{"compound": "MgGa2GeN4", "space_group": "I-4", "system": "neutral Mg vacancy, 32-atom cell", "method": "DFT-PBEsol", "mean outward shift of the defect site's first shell of neighbours [Å]": 0.154, "largest shift of a host atom [Å]": 0.159}
{"compound": "ScNbS2Se2", "space_group": "P3m1", "system": "neutral sulfur antisite on the selenium site (next to 3 Sc), 24-atom cell", "method": "PBE+D3(BJ)", "mean outward shift of the defect site's first shell of neighbours [Å]": -0.044, "largest shift of a host atom [Å]": 0.066}
{"compound": "GeSi2O6", "space_group": "C2", "system": "neutral vacant oxygen site (site 1 of 3), 36-atom cell", "method": "DFT-PBEsol", "mean outward shift of the defect site's first shell of neighbours [Å]": -0.282, "largest shift of a host atom [Å]": 0.427}
{"compound": "Si4CGe3", "space_group": "Pm", "system": "neutral vacant silicon site (site 1 of 8), 32-atom cell", "method": "DFT-PBE", "mean outward shift of the defect site's first shell of neighbours [Å]": -0.195, "largest shift of a host atom [Å]": 0.556}
{"compound": "layered LiNbO2", "system": "neutral vacant niobium site, 32-atom cell", "method": "DFT-r2SCAN", "mean outward shift of the defect site's first shell of neighbours [Å]": 0.053, "largest shift of a host atom [Å]": 0.111}
{"compound": "In2Al2N3P", "space_group": "Cm", "system": "neutral aluminum antisite on the phosphorus site, 32-atom cell", "method": "DFT-PBEsol", "mean outward shift of the defect site's first shell of neighbours [Å]": 0.105, "largest shift of a host atom [Å]": 0.244}
{"compound": "ordered InP0.5As0.5", "space_group": "Pmm2", "system": "neutral vacant arsenic site, under +1% of biaxial strain in the (100) plane ({110} on the underlying cubic axes), 32-atom cell", "method": "DFT (LDA)", "mean outward shift of the defect site's first shell of neighbours [Å]": -0.328, "largest shift of a host atom [Å]": 0.474}
{"compound": "Cd2HgS3", "space_group": "P3m1", "system": "neutral vacant sulfur site (next to 4 Cd), under -1% of biaxial strain in the (0001) plane ({111} on the underlying cubic axes), 24-atom cell", "method": "DFT-PBE", "mean outward shift of the defect site's first shell of neighbours [Å]": -0.290, "largest shift of a host atom [Å]": 0.696}
{"compound": "MgCdGa4O8", "space_group": "F-43m", "system": "neutral cadmium antisite on the gallium site, 28-atom cell", "method": "DFT-PBE", "mean outward shift of the defect site's first shell of neighbours [Å]": 0.189, "largest shift of a host atom [Å]": 0.239}
{"compound": "ordered Sn0.1875Si0.1875Ge0.625", "space_group": "Imm2", "system": "neutral silicon antisite on the tin site (next to 2 Ge and 2 Si), 32-atom cell", "method": "DFT-PBE", "mean outward shift of the defect site's first shell of neighbours [Å]": -0.156, "largest shift of a host atom [Å]": 0.164}
{"compound": "MgZnSSe", "space_group": "P3m1", "system": "neutral vacant selenium site (next to 1 Mg and 3 Zn), 48-atom cell", "method": "DFT-PBE", "mean outward shift of the defect site's first shell of neighbours [Å]": -0.172, "largest shift of a host atom [Å]": 0.844}
{"compound": "Rh3Si2", "space_group": "P-3m1", "system": "neutral Si-on-Rh antisite (11-fold site), 30-atom cell", "method": "DFT-PBEsol", "mean outward shift of the defect site's first shell of neighbours [Å]": -0.009, "largest shift of a host atom [Å]": 0.144}
{"compound": "willemite-II Si3N4", "system": "neutral vacant silicon site, 28-atom cell", "method": "DFT-PBE", "mean outward shift of the defect site's first shell of neighbours [Å]": 0.136, "largest shift of a host atom [Å]": 0.163}
{"compound": "ordered Ge1.5Si1.5N4", "space_group": "C2", "system": "neutral vacant nitrogen site (site 1 of 4), 28-atom cell", "method": "DFT-PBE", "mean outward shift of the defect site's first shell of neighbours [Å]": -0.090, "largest shift of a host atom [Å]": 0.228}
{"compound": "ordered Sn0.375Si0.125Ge0.5", "space_group": "P3m1", "system": "neutral vacant tin site (site 3 of 3), 32-atom cell", "method": "DFT-PBE", "mean outward shift of the defect site's first shell of neighbours [Å]": -0.412, "largest shift of a host atom [Å]": 0.543}
{"compound": "filled skutterudite LaFe4P12", "system": "neutral vacant phosphorus site, 34-atom cell", "method": "DFT-PBEsol", "mean outward shift of the defect site's first shell of neighbours [Å]": 0.127, "largest shift of a host atom [Å]": 0.244}
{"compound": "ScIn2GaO6", "space_group": "R3", "system": "neutral gallium antisite on the indium site (site 2 of 2), 40-atom cell", "method": "DFT-PBE", "mean outward shift of the defect site's first shell of neighbours [Å]": -0.117, "largest shift of a host atom [Å]": 0.155}
{"compound": "AlBN2", "space_group": "P3m1", "system": "neutral B vacancy, under -1.6% of biaxial strain in the (0001) plane, 36-atom cell", "method": "DFT-PBEsol", "mean outward shift of the defect site's first shell of neighbours [Å]": 0.275, "largest shift of a host atom [Å]": 0.370}
{"compound": "WMoSe2Te2", "space_group": "P3m1", "system": "neutral vacant selenium site (next to 3 Mo), 24-atom cell", "method": "rev-vdW-DF2", "mean outward shift of the defect site's first shell of neighbours [Å]": -0.041, "largest shift of a host atom [Å]": 0.049}
{"compound": "CaMgH4", "space_group": "P2_1/m", "system": "neutral calcium antisite on the magnesium site, 24-atom cell", "method": "DFT-PBE", "mean outward shift of the defect site's first shell of neighbours [Å]": 0.179, "largest shift of a host atom [Å]": 0.482}
{"compound": "TiMoC", "space_group": "P3m1", "system": "neutral vacant carbon site, 27-atom cell", "method": "DFT-PBE", "mean outward shift of the defect site's first shell of neighbours [Å]": 0.055, "largest shift of a host atom [Å]": 0.120}
{"compound": "NbMoS2Se2", "space_group": "P-6m2", "system": "neutral vacant molybdenum site, 24-atom cell", "method": "PBE+D3(BJ)", "mean outward shift of the defect site's first shell of neighbours [Å]": -0.038, "largest shift of a host atom [Å]": 0.038}
{"compound": "ordered In0.5Ga0.5N", "space_group": "P3m1", "system": "neutral vacant indium site (site 2 of 2), 32-atom cell", "method": "DFT-PBEsol", "mean outward shift of the defect site's first shell of neighbours [Å]": 0.108, "largest shift of a host atom [Å]": 0.184}
{"compound": "ZnSnPAs", "space_group": "P3m1", "system": "neutral tin antisite on the arsenic site, 36-atom cell", "method": "DFT-PBEsol", "mean outward shift of the defect site's first shell of neighbours [Å]": 0.071, "largest shift of a host atom [Å]": 0.202}
{"compound": "ordered MoS1.5Se0.5", "space_group": "P3m1", "system": "neutral vacant molybdenum site (next to 6 S), 24-atom cell", "method": "PBE+D3(BJ)", "mean outward shift of the defect site's first shell of neighbours [Å]": -0.002, "largest shift of a host atom [Å]": 0.038}
{"compound": "ordered W0.6Mo0.4N", "space_group": "Cm", "system": "neutral vacant molybdenum site (site 1 of 2), 30-atom cell", "method": "DFT-r2SCAN", "mean outward shift of the defect site's first shell of neighbours [Å]": 0.032, "largest shift of a host atom [Å]": 0.120}
{"compound": "monoclinic Li2MnO3", "system": "neutral vacant lithium site (site 2 of 3), 36-atom cell", "method": "DFT-PBEsol", "mean outward shift of the defect site's first shell of neighbours [Å]": 0.043, "largest shift of a host atom [Å]": 0.119}
{"compound": "AlB2-type YB2", "system": "neutral vacant yttrium site, 24-atom cell", "method": "DFT-PBEsol", "mean outward shift of the defect site's first shell of neighbours [Å]": 0.004, "largest shift of a host atom [Å]": 0.034}
{"compound": "NbWSe2S2", "space_group": "P3m1", "system": "neutral vacant niobium site, 24-atom cell", "method": "PBE+D3(BJ)", "mean outward shift of the defect site's first shell of neighbours [Å]": 0.020, "largest shift of a host atom [Å]": 0.136}
{"compound": "tetragonal CuMnAs", "system": "neutral vacant arsenic site, 24-atom cell", "method": "DFT-PBE", "mean outward shift of the defect site's first shell of neighbours [Å]": -0.106, "largest shift of a host atom [Å]": 0.294}
{"compound": "ordered Na0.5Li0.5Ag3", "space_group": "C2/m", "system": "neutral silver antisite on the sodium site, 32-atom cell", "method": "DFT-PBE", "mean outward shift of the defect site's first shell of neighbours [Å]": -0.039, "largest shift of a host atom [Å]": 0.050}
{"compound": "fluorite-type PtSn2", "space_group": "Fm-3m", "system": "neutral tin antisite on the platinum site, 24-atom cell", "method": "DFT-PBE", "mean outward shift of the defect site's first shell of neighbours [Å]": 0.154, "largest shift of a host atom [Å]": 0.154}